| formula | space group | functional | remark | energy of formation [eV/atom] |
|---|---|---|---|---|
| rhombohedral B6N5Sb | R32 | LDA | doubtful: it includes the strain energy of another functional's geometry | -0.6 |
| Cd5Pb3Te8 | Cm | PBE | - | -0.4 |
| trigonal MoSnS3Se | P3m1 | r²SCAN | doubtful: it includes the strain energy of another functional's geometry | -0.5 |
| orthorhombic In3PAs2 | C222_1 | r2SCAN+rVV10 | doubtful: it includes the strain energy of another functional's geometry | -0.4 |
| tetragonal Li2IBr | P4/mmm | LAK | - | -1.6 |
| Pb3ZnSe4 | P3m1 | WC | - | -0.4 |
| InB5N3As3 | Cm | vdW-DF-cx | doubtful: it includes the strain energy of another functional's geometry | -0.3 |
| IrPdGe | P4/nmm | PET-OMAD-S (machine-learned potential) | - | -0.3 |
| MgZnTe2 | P-4m2 | PET-OMat-S (machine-learned potential) | - | -0.7 |
| tetragonal TiTa4Ru5 | P4/mmm | WC | doubtful: it includes the strain energy of another functional's geometry | -0.4 |
| monoclinic Hg3S2Se | C2 | PBE+D3 | doubtful: it includes the strain energy of another functional's geometry | -0.3 |
| trigonal LaTiO3 (lanthanum titanium trioxide) | P3m1 | revPBE | doubtful: it includes the strain energy of another functional's geometry | -2.7 |
| HfNiSi2 | Pmn21 | AM05 | - | -0.7 |
| cubic LiPt2Sn | Fm-3m | PBEsol | - | -0.6 |
| SbTaC2 | P3m1 | PET-MAD-S 1.6 (machine-learned potential) | - | 0.5 |
| GeTi2O6 | C2 | PBEsol | - | -2.5 |